Crystal & Space group & Case & Theory & Heat of solution of Re on Nb's site [eV] & Heat of solution of Re on Nb's site at saturation [eV] & Change of volume by one atom of Re on Nb's site [Å³] & Binding energy of Re on Nb's site with a vacancy [eV] \\
\hline
tetragonal Nb4N5 & I4/m, No. 87 & isolated Re solute atom & DFT (r2SCAN) & 0.60 & 0.71 & -1.2 & 0.38 \\